Calculations on a Ga atom (bonded to 5 O at 1.91 to 1.95 Å) in amorphous 2:3:1 indium-gallium-zinc oxide (quenched structure 5, no defects) with LAK on r²SCAN geometries (remark: such values missed their lab check; a learned potential made the glass) yield a quadrupole coupling C_Q of ⁷¹Ga of 11.2 MHz.

Calculations on a Ga atom (bonded to 5 O; 3.88 Å from the defect) at an O vacancy holding one H (charge +1; as H on metal; the missing O was bonded to 1 In, 1 Ga and 2 Zn; nearest metals Zn at 1.9 Å, Zn at 1.9 Å, In at 2.2 Å, Ga at 2.5 Å and Ga at 3.6 Å) in amorphous In-Ga-Zn oxide (In:Ga:Zn = 1:4:1) with HSE06 on r²SCAN geometries (remark: such values missed their lab check; a learned potential made the glass; the sign means little, as η is near 1) yield a quadrupole coupling C_Q of ⁷¹Ga of 13.9 MHz.

Calculations on a Ga atom (bonded to 5 O; to 4 O without the defect; 2.70 Å from the defect) at interstitial H (charge -1; as a hydroxyl; nearest metals Zn at 2.5 Å, Zn at 2.6 Å, Ga at 2.7 Å, In at 2.7 Å and In at 2.8 Å) in amorphous 5:1:6 indium-gallium-zinc oxide with HSE06 on r²SCAN geometries (remark: such values missed their lab check; a learned potential made the glass; it may ionize in a larger cell; metals trap two of the electrons, and in HSE06 such forms are almost never as stable as charge +1; includes a lasting rearrangement of the glass) yield a quadrupole coupling C_Q of ⁷¹Ga of 21.9 MHz.

With LAK on r²SCAN geometries, we obtain for a Ga atom (bonded to 5 O at 1.84 to 2.01 Å) in amorphous In-Ga mixed oxide with a molar In-to-Ga ratio of 1:1 (quenched structure 6, no defects) (remark: such values missed their lab check; a learned potential made the glass; the sign means little, as η is near 1) a quadrupole coupling C_Q of ⁷¹Ga of -14.1 MHz.

With r2SCAN meta-GGA, we obtain for a Ga atom (bonded to 5 O; 2.52 Å from the defect) at interstitial H (charge -1; as a hydroxyl; nearest metals Ga at 2.5 Å, Ga at 2.5 Å, Ga at 2.8 Å, In at 2.8 Å and In at 3.0 Å) in amorphous 1:2:1 indium-gallium-zinc oxide (remark: such values missed their lab check; a learned potential made the glass; it may ionize in a larger cell; metals trap two of the electrons, and in HSE06 such forms are almost never as stable as charge +1; includes a lasting rearrangement of the glass) a quadrupole coupling C_Q of ⁷¹Ga of 23.4 MHz and a field-gradient asymmetry η of 0.09.

With LAK on r²SCAN geometries, we obtain for a Ga atom (with a share of the trapped electrons; neighbours O at 1.87, 1.97 and 2.02 Å; nearest metal Ga at 2.54 Å; 1.38 Å from the defect) at an O vacancy holding one H (charge -1; as H on metal; the missing O was bonded to 2 Ga and 1 Zn; nearest metals Ga at 1.4 Å, Ga at 1.8 Å, Zn at 2.8 Å, Ga at 3.2 Å and Ga at 3.3 Å) in amorphous Ga-Zn mixed oxide with a molar Ga-to-Zn ratio of 5:1 (remark: such values missed their lab check; a learned potential made the glass; metals trap two of the electrons) a quadrupole coupling C_Q of ⁷¹Ga of -26.2 MHz and a field-gradient asymmetry η of 0.63.

Calculations on a Ga atom (bonded to 4 O; to 5 O without the defect; 3.75 Å from the defect) at an O vacancy (charge +2; the missing O was bonded to 1 Ga and 3 Zn; nearest metals Zn at 2.1 Å, Ga at 2.3 Å, Zn at 2.5 Å, Zn at 2.7 Å and Zn at 2.9 Å) in amorphous Ga-Zn mixed oxide with a molar Ga-to-Zn ratio of 1:2 with LAK on r²SCAN geometries (remark: such values missed their lab check; a learned potential made the glass; includes a lasting rearrangement of the glass) yield a quadrupole coupling C_Q of ⁷¹Ga of -23.8 MHz.

With HSE06 on r²SCAN geometries, we obtain for a Ga atom (with a share of the trapped electrons; neighbours O at 1.90, 1.90 and 1.94 Å; nearest metal Ga at 2.66 Å; 1.47 Å from the defect) at an O vacancy (charge 0; the missing O was bonded to 1 In and 2 Ga; nearest metals Ga at 1.5 Å, Ga at 1.7 Å, In at 2.2 Å, Ga at 3.5 Å and Ga at 3.6 Å) in amorphous In-Ga mixed oxide with a molar In-to-Ga ratio of 1:5 (remark: such values missed their lab check; a learned potential made the glass) a quadrupole coupling C_Q of ⁷¹Ga of -20.6 MHz and a field-gradient asymmetry η of 0.58.